Computed values

1. In₆I₃BrCl₂ in No. 12: r2SCAN+rVV10 In 5s orbital occupancy per atom 1.7, occupied In 5s band center relative to the valence band maximum -3.54 eV, In 5p orbital occupancy per atom 1.1, I 5p orbital occupancy per atom 5.2, occupied I 5p band center relative to the valence band maximum -2.72 eV, Br 4p orbital occupancy per atom 5.3
2. PrBa₂SbO₆ in No. 225: r2SCAN Ba 5p orbital occupancy per atom 5.9, occupied Ba 5p band center relative to the valence band maximum -11.06 eV, Pr 5d orbital occupancy per atom 1.5, occupied Pr 5d band center relative to the valence band maximum -2.33 eV, Sb 5s orbital occupancy per atom 0.7, occupied Sb 5s band center relative to the valence band maximum -6.96 eV
3. AgMgP2O7 in C2: r2SCAN Ag 4d orbital occupancy per atom 9.4, occupied Ag 4d band center relative to the valence band maximum -2.45 eV, P 3p orbital occupancy per atom 1.1, occupied P 3p band center relative to the valence band maximum -5.61 eV, O 2p orbital occupancy per atom 5.1, occupied O 2p band center relative to the valence band maximum -3.25 eV
4. Mn₃Cr₂SbP₆O₂₄ in No. 1: r2SCAN+U Mn 3d orbital occupancy per atom 5.1, occupied Mn 3d band center relative to the valence band maximum -2.72 eV, Cr 3d orbital occupancy per atom 4.0, occupied Cr 3d band center relative to the valence band maximum -4.05 eV, Sb 5s orbital occupancy per atom 0.7, occupied Sb 5s band center relative to the valence band maximum -11.87 eV
5. YBa₂O₃F in No. 129: r2SCAN F 2p orbital occupancy per atom 5.8, occupied F 2p band center relative to the valence band maximum -3.67 eV
6. Ga₄Y₂La in No. 71: r2SCAN La 5d orbital occupancy per atom 2.0, barycentre of the filled part of the La 5d band referenced to the Fermi energy -1.80 eV, La 4f orbital occupancy per atom 0.1, barycentre of the filled part of the La 4f band referenced to the Fermi energy -1.33 eV, Y 4d orbital occupancy per atom 1.9, barycentre of the filled part of the Y 4d band referenced to the Fermi energy -1.60 eV
7. InNb₂Ti₂ in No. 12: r2SCAN Ti 3d orbital occupancy per atom 2.8, barycentre of the filled part of the Ti 3d band referenced to the Fermi energy -1.26 eV, Nb 4d orbital occupancy per atom 4.3, barycentre of the filled part of the Nb 4d band referenced to the Fermi energy -1.65 eV, In 5s orbital occupancy per atom 1.1, barycentre of the filled part of the In 5s band referenced to the Fermi energy -6.28 eV
8. Co₃Nb₂MgSb₃ in No. 9: r2SCAN Nb 4d orbital occupancy per atom 4.3, occupied Nb 4d band center relative to the valence band maximum -2.33 eV, Co 3d orbital occupancy per atom 8.1, occupied Co 3d band center relative to the valence band maximum -1.55 eV, Sb 5s orbital occupancy per atom 1.5, occupied Sb 5s band center relative to the valence band maximum -10.12 eV
9. CdH₂Se₂O₈ in No. 14: r2SCAN Cd 4d orbital occupancy per atom 9.9, occupied Cd 4d band center relative to the valence band maximum -5.43 eV, H 1s orbital occupancy per atom 0.3, occupied H 1s band center relative to the valence band maximum -7.08 eV, Se 4p orbital occupancy per atom 1.4, occupied Se 4p band center relative to the valence band maximum -5.34 eV
10. AgCs₂ICl₄ in No. 74: r2SCAN+rVV10 Cl 3p orbital occupancy per atom 5.6, occupied Cl 3p band center relative to the valence band maximum -2.36 eV
11. NbRb₂OCl₅ in No. 107: r2SCAN+rVV10 Cl 3p orbital occupancy per atom 5.5, occupied Cl 3p band center relative to the valence band maximum -1.67 eV
12. ScNiZnAl in F-43m: r2SCAN Al 3p orbital occupancy per atom 3.0, barycentre of the filled part of the Al 3p band referenced to the Fermi energy -3.12 eV
13. CuC₁₀N₂H₆Br₆ in No. 2: r2SCAN+rVV10 Cu 3d orbital occupancy per atom 9.4, occupied Cu 3d band center relative to the valence band maximum -2.49 eV, C 2p orbital occupancy per atom 2.7, occupied C 2p band center relative to the valence band maximum -5.82 eV, N 2p orbital occupancy per atom 3.5, occupied N 2p band center relative to the valence band maximum -5.89 eV
14. GaCuMn₄C₂ in No. 187: r2SCAN Mn 3d orbital occupancy per atom 5.6, barycentre of the filled part of the Mn 3d band referenced to the Fermi energy -2.89 eV, Cu 3d orbital occupancy per atom 9.7, barycentre of the filled part of the Cu 3d band referenced to the Fermi energy -2.93 eV, Ga 4s orbital occupancy per atom 1.2, barycentre of the filled part of the Ga 4s band referenced to the Fermi energy -6.87 eV
15. KCuScF6 in C2: r2SCAN+U K 3p orbital occupancy per atom 6.0, occupied K 3p band center relative to the valence band maximum -10.07 eV, Cu 3d orbital occupancy per atom 9.1, occupied Cu 3d band center relative to the valence band maximum -2.71 eV, Sc 3d orbital occupancy per atom 1.0, occupied Sc 3d band center relative to the valence band maximum -3.19 eV
16. Ru₃TiBa₄O₁₂ in No. 166: r2SCAN O 2p orbital occupancy per atom 5.0, occupied O 2p band center relative to the valence band maximum -3.85 eV
17. Ni2N in P4/mmm: r2SCAN Ni 3d orbital occupancy per atom 8.6, barycentre of the filled part of the Ni 3d band referenced to the Fermi energy -2.10 eV, N 2p orbital occupancy per atom 4.3, barycentre of the filled part of the N 2p band referenced to the Fermi energy -6.28 eV
18. AlSrSbO₅ in No. 15: r2SCAN O 2p orbital occupancy per atom 5.2, occupied O 2p band center relative to the valence band maximum -2.01 eV
19. pyrite FeS₂ in No. 205: r2SCAN Fe 3d orbital occupancy per atom 6.9, occupied Fe 3d band center relative to the valence band maximum -0.96 eV, S 3p orbital occupancy per atom 4.3, occupied S 3p band center relative to the valence band maximum -4.48 eV
20. CuNdGe₂ in No. 63: r2SCAN Nd 5d orbital occupancy per atom 2.3, barycentre of the filled part of the Nd 5d band referenced to the Fermi energy -2.77 eV, Cu 3d orbital occupancy per atom 9.7, barycentre of the filled part of the Cu 3d band referenced to the Fermi energy -3.90 eV, Ge 4s orbital occupancy per atom 1.4, barycentre of the filled part of the Ge 4s band referenced to the Fermi energy -9.05 eV
21. Zn₇Au₄Ba₃ in No. 12: r2SCAN Ba 5p orbital occupancy per atom 6.0, barycentre of the filled part of the Ba 5p band referenced to the Fermi energy -13.74 eV, Au 5d orbital occupancy per atom 9.8, barycentre of the filled part of the Au 5d band referenced to the Fermi energy -4.73 eV, Zn 3d orbital occupancy per atom 10, barycentre of the filled part of the Zn 3d band referenced to the Fermi energy -7.46 eV
22. Zr₃Hf in No. 194: r2SCAN Hf 5d orbital occupancy per atom 2.9, barycentre of the filled part of the Hf 5d band referenced to the Fermi energy -1.62 eV, Zr 4d orbital occupancy per atom 3.1, barycentre of the filled part of the Zr 4d band referenced to the Fermi energy -1.61 eV
23. NpTl₂K₃S₆ in No. 12: r2SCAN+rVV10 K 3p orbital occupancy per atom 6.0, barycentre of the filled part of the K 3p band referenced to the Fermi energy -13.99 eV, Tl 6s orbital occupancy per atom 1.4, barycentre of the filled part of the Tl 6s band referenced to the Fermi energy -5.74 eV, Tl 6p orbital occupancy per atom 1.3, Np 6d orbital occupancy per atom 2.3
24. CaC₂O₄N₄H₆ in No. 14: r2SCAN+rVV10 C 2p orbital occupancy per atom 1.5, occupied C 2p band center relative to the valence band maximum -5.70 eV, O 2p orbital occupancy per atom 4.8, occupied O 2p band center relative to the valence band maximum -2.86 eV, N 2p orbital occupancy per atom 3.8, occupied N 2p band center relative to the valence band maximum -4.77 eV